an extra Sb atom in organosilicate glass (SiCOH) with CH2 as a quarter of its bridges, charge +2, mean over cells' lowest sites / r2SCAN (remark: this method missed its lab check; the glass is a bond-switching model) / minimum interatomic distance to Sb 2.15 Å